Simulation summary

An O atom (bonded to 2 In and 1 Ga at 1.89 to 2.09 Å) in a-InGaZnO₄ at a low density of 4.75 g/cm³ (defect-free, melt-quenched sample 6) was studied in HSE06 on r2SCAN geometries (remark: such values missed their lab check; a learned potential made the glass), where its NQCC C_Q for ¹⁷O equals 4.29 MHz.